DFT results

Crystal; Symmetry; Case; Method; Remark; Result
Nb₆C₃N; R3, #146; -; MS-B86bl; -; electronic density of states near the Fermi level (within about 0.4 eV) 0.433 states/eV per atom
TaAuAg; -; (110) film, ca. 8 Å thick, outermost silver exchanged for cadmium; HSE06; -; computed bandgap energy 0.00 eV
In₆P₂As₃Sb; P2/m, #10; -; PBEsol; -; lowest q = 0 optical phonon frequency ν_opt (minus sign if imaginary) 22.37 1/cm
Co₅Pd (101̄0) surface; P3̄m1, #164; 8.8 Å thick film; HISS; doubtful: the cells may be in different spin or electronic states, so their differences needn't come from the stated change; total magnetic moment per atom 1.68 Bohr magnetons per atom
tin sesquiselenide; P3̄m1, #164; sheet, layer count 2; optB88-vdW; doubtful; E_vac − E_F 5.50 eV
NaCuF3; Pnma; -; SOGGA; -; maximum local spin moment 0.001 μB
HgSb₂S₂Cl₂; C2/m, #12; -; PBEsol; -; formation energy -0.46 eV/atom
ZrSnS₂Se₂; C2/m, #12; Cl at the Se position (Cl_Se) (next to 1 Sn and 2 Zr), 1-in-8 replacement; r²SCAN+D3(BJ); -; computed highest occupied to lowest unoccupied eigenvalue gap 0.000 eV